{"compound": "thermal ALD of ruthenium on Ru(0001) with [RuCl₂(CO)₃]2 as the precursor and HCOOH as the co-reactant", "system": "doses: 10 Pa for 2 s then 100 Pa for 10 s, with 5 s purges", "method": "a mean-field microkinetic model on RPBE//rev-vdW-DF2 (worse than guessing on published processes)", "remark": "this model missed its lab check; the model has no sink for the precursor's carbon, so any that stays limits growth; no growth of Ru; that may be false, as this functional puts deposition too far uphill", "net growth per cycle (GPC) of Ru at 100 °C [atoms/nm²]": 0.00, "net growth per cycle (GPC) of Ru at 200 °C [atoms/nm²]": 0.00}